DFT results

Rh4Ge3Sb (space group Pm) | r²SCAN | mean Bader charge (Rh) -0.44 e | mean Bader charge (Ge) 0.40 e | mean Bader charge (Sb) 0.56 e
Ba2Pd2Ag15 (space group R-3m) | r²SCAN | states at the Fermi level per eV per atom of its element (Ba 5d) 0.54 | states at the Fermi level per eV per atom of its element (Pd 4d) 0.23 | states at the Fermi level per eV per atom of its element (Ag 4d) 0.040
KBi(SO4)Cl2 (space group P212121) | r²SCAN | mean electron effective mass 2.70 m_e
Ti4MnBi2 (space group I4/mcm) | r²SCAN | site moments (Ti) 0.63 μB | site moments (Mn) -2.33 μB | site moments (Bi) -0.06 μB
Sc2Co2AgZn5 (space group P4/mbm) | r²SCAN | quadrupole coupling size (Co) 23.4 MHz | highest NQR line (Co) 5.00 MHz | field gradient Vzz (Ag) 0.99 ×10²¹ V/m² | field gradient's asymmetry (Ag) 0.00
NiIr4Ga5 (space group P4/mmm) | r²SCAN | electrons per atom (filled shells, Ni 3d) 8.9 | band centre from the Fermi level (filled shells, Ni 3d) -2.18 eV | electrons per atom (filled shells, Ir 5d) 8.1 | band centre from the Fermi level (filled shells, Ir 5d) -3.63 eV | electrons per atom (filled shells, Ga 4s) 1.0 | band centre from the Fermi level (filled shells, Ga 4s) -8.58 eV
RbEuBi (space group P4/nmm) | r2SCAN+rVV10 | effective density of valence states at 300 K 6.2e+21 per cm³ | distance to the next valence band of its spin 0.00 eV | distance to the valence top of the other spin 0.93 eV
Hf6Fe5Ir (space group Cmmm) | r²SCAN | states at the Fermi level per eV per atom of its element (Hf 5d) 0.26 | states at the Fermi level per eV per atom of its element (Fe 3d) 0.30 | states at the Fermi level per eV per atom of its element (Ir 5d) 0.11
Tl3PbZn2F9 (space group P-3m1) | r2SCAN shifted to the HSE06 gap | refractive index at long wavelengths 1.81 | electronic permittivity 3.28 | refractive index at 589 nm 1.85 | birefringence at long wavelengths 0.002 | birefringence at 589 nm 0.001 | Abbe number 33
MnPd3Ga2 (space group P2/m) | r²SCAN | calculated band gap 0.00 eV
CaY2Al2 (space group P4/mbm) | r²SCAN | nearest neighbours (Al–Al) 2.74 Å | nearest neighbours (Y–Al) 3.13 Å | nearest neighbours (Ca–Al) 3.34 Å
LaCuZn3 (space group Cmcm) | r²SCAN | field gradient Vzz (La) -6.29 ×10²¹ V/m² | field gradient's asymmetry (La) 0.66 | quadrupole coupling size (La) 31.3 MHz | highest NQR line (La) 6.41 MHz | field gradient Vzz (Cu) 4.30 ×10²¹ V/m² | field gradient's asymmetry (Cu) 0.22
Na2CeN2 (space group P-3m1) | r2SCAN+rVV10 | electron density of states mass 14 m_e | effective density of conduction states at 300 K 1.4e+21 per cm³ | distance to the next conduction band 0.23 eV | hole mass 1.7 m_e | hole density of states mass 2.7 m_e | effective density of valence states at 300 K 1.1e+20 per cm³
CePaO4 (space group R-3m) | r²SCAN | energy above hull 0.0 meV/atom | cohesive energy 7.59 eV/atom | density 8.69 g/cm³ | formation energy with spin-orbit coupling -3.982 eV/atom
CdAlNpO6 (space group P-31c), 237Np Mössbauer spectrum | r²SCAN | isomer shift against NpAl2 (Np) -80 mm/s | quadrupole coupling (Np) 64.57 mm/s | field gradient Vzz (Np) 33.0 ×10²¹ V/m² | field gradient's asymmetry (Np) 0.00
Ti12SnSb3 (space group Pmmm) | r²SCAN | net magnetic moment 0.68 μB/atom